Simulation summary

| crystal | system | method | remark | result |
|---|---|---|---|---|
| the gas-phase reaction C6H5NH2 + SiH(NH2)3 → H2 + Si(NH2)3(NHC6H5) | second reactant: a molecular model of a hydride on nitride; surface modeled: silicon nitride | transition-state theory with Eckart tunneling on r2SCAN-D4//ωB97X-D3(BJ) | not checked against measurements | log10 of the rate constant in cm³ molecule⁻¹ s⁻¹ (100 °C, high-pressure limit) -33.4; log10 of the rate constant in cm³ molecule⁻¹ s⁻¹ (200 °C, high-pressure limit) -29.9; log10 of the rate constant in cm³ molecule⁻¹ s⁻¹ (300 °C, high-pressure limit) -27.5; log10 of the rate constant in cm³ molecule⁻¹ s⁻¹ (400 °C, high-pressure limit) -25.8 |
| gas-phase reaction Ir(CH2CHCH2)(CO)3 + HCl → IrCl(CO)3 + CH3CHCH2 | - | transition-state theory with Eckart tunneling on PW6B95-D3(BJ)//ωB97X-D3(BJ) | the same calculation in ωB97M-V missed its lab check on rates; part of the path wasn't followed, so the barrier may be higher | log10 of the rate constant in cm³ molecule⁻¹ s⁻¹ (100 °C, high-pressure limit) -19.2; log10 of the rate constant in cm³ molecule⁻¹ s⁻¹ (200 °C, high-pressure limit) -18.0; log10 of the rate constant in cm³ molecule⁻¹ s⁻¹ (300 °C, high-pressure limit) -17.1; log10 of the rate constant in cm³ molecule⁻¹ s⁻¹ (400 °C, high-pressure limit) -16.5 |
| gas-phase silyl group transfer between SiHCl3 and SiH2Cl2 producing SiHCl2SiHCl2 and HCl | - | transition-state theory with Eckart tunneling on PW6B95-D3(BJ)//ωB97X-D3(BJ) | not checked against measurements | log10 of the rate constant in cm³ molecule⁻¹ s⁻¹ (100 °C, high-pressure limit) -49.1; log10 of the rate constant in cm³ molecule⁻¹ s⁻¹ (200 °C, high-pressure limit) -41.8; log10 of the rate constant in cm³ molecule⁻¹ s⁻¹ (300 °C, high-pressure limit) -36.9; log10 of the rate constant in cm³ molecule⁻¹ s⁻¹ (400 °C, high-pressure limit) -33.5 |
| metathesis reaction SiCl4 + BH3 → SiHCl3 + BH2Cl in the gas phase | - | transition-state theory with Eckart tunneling on ωB97M-V//ωB97X-D3(BJ) | not checked against measurements | log10 of the rate constant in cm³ molecule⁻¹ s⁻¹ (100 °C, high-pressure limit) -21.9; log10 of the rate constant in cm³ molecule⁻¹ s⁻¹ (200 °C, high-pressure limit) -20.0; log10 of the rate constant in cm³ molecule⁻¹ s⁻¹ (300 °C, high-pressure limit) -18.7; log10 of the rate constant in cm³ molecule⁻¹ s⁻¹ (400 °C, high-pressure limit) -17.8 |
| metathesis reaction MoOCl3 + Si2H6 → MoH(O)Cl2 + SiH3SiH2Cl in the gas phase | - | transition-state theory with Eckart tunneling on PBE0-D3(BJ)//ωB97X-D3(BJ) | not checked against measurements | log10 of the rate constant in cm³ molecule⁻¹ s⁻¹ (100 °C, high-pressure limit) -21.6; log10 of the rate constant in cm³ molecule⁻¹ s⁻¹ (200 °C, high-pressure limit) -20.2; log10 of the rate constant in cm³ molecule⁻¹ s⁻¹ (300 °C, high-pressure limit) -19.2; log10 of the rate constant in cm³ molecule⁻¹ s⁻¹ (400 °C, high-pressure limit) -18.5 |
| gas-phase reaction MoOCl4 + SiF(OSiH3)3 → Mo(OSi(OSiH3)3)Cl4F | second reactant: a molecular model of a fluoride; surface modeled: silica | transition-state theory with Eckart tunneling on PW6B95-D3(BJ)//ωB97X-D3(BJ) | not checked against measurements | log10 of the rate constant in cm³ molecule⁻¹ s⁻¹ (100 °C, high-pressure limit) -32.7; log10 of the rate constant in cm³ molecule⁻¹ s⁻¹ (200 °C, high-pressure limit) -29.3; log10 of the rate constant in cm³ molecule⁻¹ s⁻¹ (300 °C, high-pressure limit) -27.0; log10 of the rate constant in cm³ molecule⁻¹ s⁻¹ (400 °C, high-pressure limit) -25.4 |
| gas-phase ligand exchange Ni(CH2CHCH2)Cp + SiH2Cl2 → NiCpCl + SiH2ClCH2CHCH2 | - | transition-state theory with Eckart tunneling on PBE0-D3(BJ)//ωB97X-D3(BJ) | not checked against measurements; needs a change of spin, so may be far slower | log10 of the rate constant in cm³ molecule⁻¹ s⁻¹ (100 °C, triplet path, high-pressure limit) -24.2; log10 of the rate constant in cm³ molecule⁻¹ s⁻¹ (200 °C, triplet path, high-pressure limit) -22.2; log10 of the rate constant in cm³ molecule⁻¹ s⁻¹ (300 °C, triplet path, high-pressure limit) -20.8; log10 of the rate constant in cm³ molecule⁻¹ s⁻¹ (400 °C, triplet path, high-pressure limit) -19.8 |
| metathesis reaction SiF4 + Al(CH3)2Cl → SiClF3 + Al(CH3)2F in the gas phase | - | transition-state theory with Eckart tunneling on ωB97M-V//ωB97X-D3(BJ) | not checked against measurements | log10 of the rate constant in cm³ molecule⁻¹ s⁻¹ (100 °C, high-pressure limit) -17.7; log10 of the rate constant in cm³ molecule⁻¹ s⁻¹ (200 °C, high-pressure limit) -17.1; log10 of the rate constant in cm³ molecule⁻¹ s⁻¹ (300 °C, high-pressure limit) -16.6; log10 of the rate constant in cm³ molecule⁻¹ s⁻¹ (400 °C, high-pressure limit) -16.3 |
| gas-phase reaction MoH2Cp2 + Si(NH2)4 → MoH(NH2)Cp2 + SiH(NH2)3 | second reactant: a molecular model of an amino group; surface modeled: silicon nitride | transition-state theory with Eckart tunneling on PBE0-D3(BJ)//ωB97X-D3(BJ) | not checked against measurements | log10 of the rate constant in cm³ molecule⁻¹ s⁻¹ (100 °C, high-pressure limit) -46.2; log10 of the rate constant in cm³ molecule⁻¹ s⁻¹ (200 °C, high-pressure limit) -39.8; log10 of the rate constant in cm³ molecule⁻¹ s⁻¹ (300 °C, high-pressure limit) -35.6; log10 of the rate constant in cm³ molecule⁻¹ s⁻¹ (400 °C, high-pressure limit) -32.6 |
| metathesis reaction CuCl + Al(C2H5)3 → Cu(C2H5) + Al(C2H5)2Cl in the gas phase | - | transition-state theory with Eckart tunneling on PBE0-D3(BJ)//ωB97X-D3(BJ) | not checked against measurements; in ωB97M-V at 300 °C it's limited by collisions, so only an upper bound; overstated, as the saddle lies below the reactants; the pair may be trapped as a complex | log10 of the rate constant in cm³ molecule⁻¹ s⁻¹ (100 °C, high-pressure limit) -9.5; log10 of the rate constant in cm³ molecule⁻¹ s⁻¹ (200 °C, high-pressure limit) -9.5; log10 of the rate constant in cm³ molecule⁻¹ s⁻¹ (300 °C, high-pressure limit) -9.4; log10 of the rate constant in cm³ molecule⁻¹ s⁻¹ (400 °C, high-pressure limit) -9.4 |
| gas-phase silyl group transfer between Al(CH3)2Cl and SiH4 producing Al(SiH3)(CH3)Cl and CH4 | - | transition-state theory with Eckart tunneling on PW6B95-D3(BJ)//ωB97X-D3(BJ) | not checked against measurements | log10 of the rate constant in cm³ molecule⁻¹ s⁻¹ (100 °C, high-pressure limit) -31.7; log10 of the rate constant in cm³ molecule⁻¹ s⁻¹ (200 °C, high-pressure limit) -27.8; log10 of the rate constant in cm³ molecule⁻¹ s⁻¹ (300 °C, high-pressure limit) -25.2; log10 of the rate constant in cm³ molecule⁻¹ s⁻¹ (400 °C, high-pressure limit) -23.3 |
| the gas-phase oxidative addition Pt(CH2CHCH2)2 + Si2H6 → Pt(CH2CHCH2)2(SiH3)2 | - | transition-state theory with Eckart tunneling on PBE0-D3(BJ)//ωB97X-D3(BJ) | the same calculation in ωB97M-V missed its lab check on rates; may be far slower at low pressure | log10 of the rate constant in cm³ molecule⁻¹ s⁻¹ (100 °C, high-pressure limit) -20.3; log10 of the rate constant in cm³ molecule⁻¹ s⁻¹ (200 °C, high-pressure limit) -19.1; log10 of the rate constant in cm³ molecule⁻¹ s⁻¹ (300 °C, high-pressure limit) -18.3; log10 of the rate constant in cm³ molecule⁻¹ s⁻¹ (400 °C, high-pressure limit) -17.7 |
| gas-phase silyl group transfer between WO2Cl2 and SiH4 producing WO2(SiH3)Cl and HCl | - | transition-state theory with Eckart tunneling on CCSD(T)//ωB97X-D3(BJ) | not checked against measurements; its basis overbinds saddles with such heavy atoms, so the barrier is probably too low | log10 of the rate constant in cm³ molecule⁻¹ s⁻¹ (100 °C, high-pressure limit) -36.7; log10 of the rate constant in cm³ molecule⁻¹ s⁻¹ (200 °C, high-pressure limit) -31.6; log10 of the rate constant in cm³ molecule⁻¹ s⁻¹ (300 °C, high-pressure limit) -28.3; log10 of the rate constant in cm³ molecule⁻¹ s⁻¹ (400 °C, high-pressure limit) -25.8 |
| gas-phase reaction HfCl4 + Si(OH)(OSiH3)3 → Hf(OH)Cl3 + SiCl(OSiH3)3 | second reactant: a molecular model of a lone silanol; surface modeled: silica | transition-state theory with Eckart tunneling on r2SCAN-D4//ωB97X-D3(BJ) | not checked against measurements; another of the model's groups binds in the highest saddle, which may lie too low; overstated, as the saddle lies below the reactants | log10 of the rate constant in cm³ molecule⁻¹ s⁻¹ (100 °C, high-pressure limit) -21.3; log10 of the rate constant in cm³ molecule⁻¹ s⁻¹ (200 °C, high-pressure limit) -20.4; log10 of the rate constant in cm³ molecule⁻¹ s⁻¹ (300 °C, high-pressure limit) -19.8; log10 of the rate constant in cm³ molecule⁻¹ s⁻¹ (400 °C, high-pressure limit) -19.3 |
| gas-phase reaction GeH4 + HI → GeH3I + H2 | - | transition-state theory with Eckart tunneling on ωB97M-V//ωB97X-D3(BJ) | this method missed its lab check on rates | log10 of the rate constant in cm³ molecule⁻¹ s⁻¹ (100 °C, high-pressure limit) -35.3; log10 of the rate constant in cm³ molecule⁻¹ s⁻¹ (200 °C, high-pressure limit) -30.3; log10 of the rate constant in cm³ molecule⁻¹ s⁻¹ (300 °C, high-pressure limit) -27.0; log10 of the rate constant in cm³ molecule⁻¹ s⁻¹ (400 °C, high-pressure limit) -24.6 |
| the gas-phase ligand exchange Al(C2H5)3 + AlH3 → AlH(C2H5)2 + AlH2(C2H5) | - | transition-state theory with Eckart tunneling on ωB97M-V//ωB97X-D3(BJ) | not checked against measurements; in ωB97M-V at 300 °C it's limited by collisions, so only an upper bound; overstated, as the saddle lies below the reactants; the pair may be trapped as a complex | log10 of the rate constant in cm³ molecule⁻¹ s⁻¹ (100 °C, high-pressure limit) -9.4; log10 of the rate constant in cm³ molecule⁻¹ s⁻¹ (200 °C, high-pressure limit) -9.3; log10 of the rate constant in cm³ molecule⁻¹ s⁻¹ (300 °C, high-pressure limit) -9.4; log10 of the rate constant in cm³ molecule⁻¹ s⁻¹ (400 °C, high-pressure limit) -9.6 |